DFT results

formula	space group	system	functional	remark	result
InGaZnO4	P2/m	Ag_{Ga}, cation-ordered cell, M = 0 μB at charge 0, M = 1 μB at charge -1	DFT (r2SCAN)	such energies were too low in their lab check	vertical emission energy if radiative (electron capture at charge 0) 0.09 eV; vertical photoionization energy (electron release from charge -1) 1.56 eV; vertical emission energy if radiative (hole capture at charge -1) 0.23 eV; vertical photoionization energy (hole release from charge 0) 1.70 eV
atomic Br adsorbed on Al/Sc-terminated Al3Sc(111)	-	-	r2SCAN+rVV10//rev-vdW-DF2	the same calculation in rev-vdW-DF2 missed its lab check	adsorption energy (negative if bound) -3.62 eV; formation energy (against HBr(g) and H2(g)) -1.93 eV
polar orthorhombic (Pca21) Hf0.5Zr0.5O2	-	(111) film at -1% biaxial strain, one quasi-random Hf16Zr16O64 cell, uniform polarization reversal with the polar and spacer layers swapping roles	DFT-LDA	not checked against measurements	switching barrier 55.0 meV per formula unit; spontaneous polarization (half the charge switched along c) 58.5 μC/cm²
isolated neutral Xe–W atom pair	-	lowest state found, E(AB) − E(A) − E(B)	scalar-relativistic CCSD(T)	not checked against measurements; lacks spin-orbit coupling, which matters here; less sure, as one determinant describes the pair poorly	interaction energy (2.2 Å apart) 2.890 eV
isolated neutral K–La atom pair	-	lowest state found, E(AB) − E(A) − E(B)	scalar-relativistic MP2	not checked against measurements; less sure, as one determinant describes the pair poorly	interaction energy (0.4 Å apart) 3342.8 eV
amorphous In-Ga-O with In:Ga = 3:1	-	O atom (bonded to 2 In and 1 Ga; 3.41 Å from the defect) at an O vacancy (charge 0; the missing O was bonded to 2 In and 1 Ga; nearest metals Ga at 1.6 Å, In at 2.0 Å, In at 2.6 Å, In at 2.9 Å and In at 3.7 Å)	DFT (r2SCAN)	not checked against measurements; a learned potential made the glass; with the core hole its sign may differ	initial-state O 1s binding-energy shift (relative to its element's mean in the defect-free film) 0.40 eV; initial-state O 1s binding-energy shift (relative to the same atom without the defect) 0.11 eV
H-terminated Si(111) (one H per surface Si atom)	-	band of the Mo-Cl stretch of Cl bonded to Mo (mixed with the skeletal bend at Mo bonded to Cl, two O and Si; one mode per cell) at the reacting site after the step Si-H* + MoO2Cl2 → Si-MoO2Cl* + HCl, in-plane cell area of 1.2 nm²	r2SCAN+rVV10	the product may have lower forms	harmonic wavenumber 441 cm-1; harmonic wavenumber with D in place of H 441 cm-1
OsH3 → OsH2 + H (gas phase)	-	-	PBE0-D3(BJ)//ωB97X-D3(BJ)	not checked against measurements	bond dissociation energy at 0 K 2.91 eV
4-atom Ta cluster on hydroxylated α-Al2O3(0001), with 15.3 bridging OH per nm²	-	-	r2SCAN+rVV10	this method missed its lab check; reactions weren't searched for, so a lower one may exist	energy of a form that breaks surface bonds, relative to the lowest intact form -2.15 eV
(10-14) MgCl2	-	reaction Mg* + 2 Cl* + pyridine(g) → Mg vacancy + MgCl2(py)(g) (py = pyridine) at a top Mg atom (originally bonded to 5 Cl), surface area of 1.56 nm² per cell	RPBE//r2SCAN+rVV10	not checked against measurements	overall reaction energy per atom removed 0.82 eV
wz-AlN:Sc (16.7 at.% of cations) with Sc in unbroken [0001] columns	-	Al40Sc8N48 cell at zero stress, most favorable ferroelectric switching path found without constraints in 48 formula units	DFT (r2SCAN)	not checked against measurements	switching barrier 79.0 meV per formula unit
aqueous cleavage of the B-O bond of B(OH)2-OSi(OH)3 (a cluster model of borosilicate glass) by HF with HCl	-	3 additional explicit water molecules, 1 M preassociated etchant, alternative associative pathway, not the lowest path found	r2SCAN-D4/SMD//B3LYP-D4	this method missed its lab check	Gibbs energy barrier at 25 °C (largest rise from the reactants or any minimum reached first) 40.8 kJ/mol
a shorted capacitor of polar (Pca21) Hf0.5Zr0.5O2 (111) between Ru(0001) electrodes	-	6 cation planes thick, ordered alloy, at +1% biaxial strain, hcp Ru strained to fit the film, abrupt single-domain model, polarization counted from cubic fluorite	r2SCAN+rVV10	not checked against measurements	out-of-plane electric field in the film (negative if it opposes the polarization) 1.3 MV/cm
gaseous Hf(NH2)4	-	name: tetraamidohafnium	ωB97X-D3(BJ)	-	Hf-N distance (center to ligand) 2.052 Å; smallest N-Hf-N angle 108 degrees; largest N-Hf-N angle 110 degrees
single W atom on free-standing graphene with an O-doped divacancy (4 rim C atoms replaced by O)	-	-	r2SCAN+rVV10	this method missed its lab check; a lower state that displaces an atom of the sheet isn't counted	binding energy (at its deepest site, against the free atom, positive if bound) 3.77 eV; energy relative to bulk W (at its deepest site) 4.59 eV; energy relative to an adatom on the pristine sheet (at its deepest site) -3.18 eV
amorphous HfO2 with 6.7 OH per nm²	-	band of the Hf-O stretch of OH bonded to Hf (3 modes per cell), 1.2 nm² cell	DFT (PBEsol)	not checked against measurements; one small patch, and a learned potential made the glass; rough, from few k-points	infrared intensity (per cell, summed over both in-plane directions) 260 km/mol
beta-Si3N4	-	Sb_{N}, N sublattice position coordinated by 3 Si atoms, mean separation 1.74 Å, total spin magnetization 0 μB (charge state +4), 1 μB (charge state +3)	HISS	it has rearranged away from the named sites; an unsure charge correction; this method missed its lab check	transition level above valence band (+4/+3) 0.42 eV; transition level below conduction band (+4/+3) 6.20 eV
SiFN(CH3)2 adsorbed on Si-terminated IrSi(011) (axes b < a < c)	-	-	optB88-vdW//rev-vdW-DF2	the same calculation in rev-vdW-DF2 missed its lab check	formation energy (against CH4(g), NH3(g), SiH4(g), HF(g) and H2(g)) -2.16 eV
amorphous In-Ga-O with In:Ga = 1:1	-	Ga atom (bonded to 4 O; to 5 O without the defect; 2.29 Å from the defect) at an O vacancy (charge +2; the missing O was bonded to 2 In and 1 Ga; nearest metals In at 2.2 Å, In at 2.2 Å, Ga at 2.3 Å, Ga at 3.5 Å and Ga at 3.5 Å)	DFT (r2SCAN)	such values missed their lab check; a learned potential made the glass	quadrupole coupling C_Q of ⁷¹Ga -16.2 MHz; field-gradient asymmetry η 0.26
TiN	Fm-3m	tensile axis ∥ [211], all other σij = 0	DFT (r2SCAN)	not checked against measurements	engineering tensile strain at the peak stress 15 %
the reaction Al(CH3)2Br* → Al(CH3)2* + Br* on Al-terminated γ-TiAl(110)	-	-	harmonic transition-state theory on rev-vdW-DF2	this method missed its lab check on barriers	log10 of the forward rate constant in s⁻¹ (200 °C) 10.9; log10 of the forward rate constant in s⁻¹ (300 °C) 11.4; log10 of the forward rate constant in s⁻¹ (400 °C) 11.5; log10 of the reaction probability per collision from the gas (300 °C) 0.0
the reaction N2H4* + O* → NH2NH* + OH* on Mo(111)	-	-	harmonic transition-state theory on r2SCAN+rVV10//rev-vdW-DF2	the same calculation in rev-vdW-DF2 missed its lab check on barriers	log10 of the forward rate constant in s⁻¹ (200 °C, per site at unit coverages) 13.0; log10 of the forward rate constant in s⁻¹ (300 °C, per site at unit coverages) 13.0; log10 of the forward rate constant in s⁻¹ (400 °C, per site at unit coverages) 12.9; log10 of the backward rate constant in s⁻¹ (300 °C, per site at unit coverages) 6.9
Rh(hfac)(CO)2 adsorbed on Rh(111)	-	hfac: hexafluoroacetylacetonate	rev-vdW-DF2	-	zero-point energy change on adsorption -0.1 eV; net Bader charge on the adsorbate -0.95 e; work function change on adsorption (one adsorbate per 1.57 nm²) 0.40 eV; highest harmonic wavenumber of the adsorbate 3059 cm-1
wurtzite GaN	-	(0001) film at -2% biaxial strain	r2SCAN+rVV10	-	mean Bader charge of Ga 1.68 e; mean Bader charge of N -1.68 e
a-In–Ga–Zn–O with cation ratio In:Ga:Zn = 1:3:6	-	Zn atom (bonded to 4 O; 3.62 Å from the defect) at an O vacancy (charge 0; the missing O was bonded to 1 In and 2 Zn; nearest metals Zn at 1.6 Å, Zn at 1.7 Å, In at 1.9 Å, Zn at 3.0 Å and Zn at 3.0 Å)	HSE06 on r2SCAN geometries	such values missed their lab check; a learned potential made the glass	quadrupole coupling C_Q of ⁶⁷Zn 25.1 MHz
a-In–Ga–Zn–O with cation ratio In:Ga:Zn = 2:1:2	-	Ga atom (neighbours O at 1.83, 1.88 and 1.89 Å; nearest metal Zn at 2.84 Å; 1.58 Å from the defect) with the most spin in its sphere at an O vacancy (charge +1; the missing O was bonded to 1 In and 2 Ga; nearest metals Ga at 1.6 Å, Ga at 2.0 Å, In at 2.5 Å, Zn at 3.4 Å and Zn at 3.5 Å)	DFT (r2SCAN)	a learned potential made the glass; the structure isn't a minimum in HSE06; it may ionize in a larger cell; this form is never the stable one in HSE06	net s spin on the atom (in its PAW sphere) 0.139 electrons; net p spin on the atom (in its PAW sphere) 0.128 electrons; net d spin on the atom (in its PAW sphere) 0.001 electrons
slab model of the orthorhombic Pbcn Hf0.5Zr0.5O2 (010) surface (free-standing, 6 cation layers)	-	1 H2O adsorbed on each side of the slab per 26 Å² cell, Hf and Zr on alternating planes, indexed to a 4.9 × 5.7 × 5.2 Å bulk cell	PBEsol on r2SCAN+rVV10 geometries	not checked against measurements	energy of the crystal that it was cut from relative to the bulk monoclinic (P21/c) phase 146.2 meV per cation
the gas-phase ion-pair formation e⁻ + SnCl2(OiPr) → SnCl2⁻ + OiPr⁺ (rearranged) + e⁻	-	-	PBE0-D3(BJ)//ωB97X-D3(BJ)	not checked against measurements	thermochemical threshold energy at 0 K 5.39 eV
interstitial O2 in a-InGaZnO with In:Ga:Zn = 10:1:1	-	charge 0, as a triplet O2 molecule, with O bonded to Zn at 2.32 Å, and O bonded to no metal	DFT (r2SCAN)	a learned potential made the glass	O-O bond length 1.216 Å; highest harmonic wavenumber of the defect's atoms, with the host held 1487 cm-1; mean Bader charge of that O -0.08 e
beta-Ga2O3	C2/m	Te_{O}, O sublattice position coordinated by 3 Ga atoms, mean separation 1.91 Å, total spin magnetization 1 μB (charge state +1), 0 μB (charge state 0)	hybrid DFT (HSE06)	one charge is never the lowest (negative U); the host also self-traps holes; such energies were too low in their lab check	vertical emission energy if radiative (hole capture at charge 0) 1.13 eV; vertical photoionization energy (hole release from charge +1) 3.15 eV
an isolated pair of neutral Ar and Se atoms	-	lowest electronic state found, spin-unrestricted	scalar-relativistic r2SCAN	-	net number of unpaired spins (0.2 Å apart) 2; net number of unpaired spins (0.25 Å apart) 2; net number of unpaired spins (0.3 Å apart) 2; net number of unpaired spins (0.35 Å apart) 2; net number of unpaired spins (0.4 Å apart) 2; net number of unpaired spins (0.45 Å apart) 2
P63mc phase of ZnO incorporating 1.2×10²¹ H atoms per cm³ in place of 2.78% of its O atoms	-	regular array of uncharged dopant atoms, r2SCAN-optimized cell of the undoped host, site point group 3m, spin-orbit effects omitted	TASK on r2SCAN geometries	not checked against measurements; another form is close in energy, and other methods may prefer it	Fermi level above the conduction band edge (undoped host with as many electrons in jellium) 1.150 eV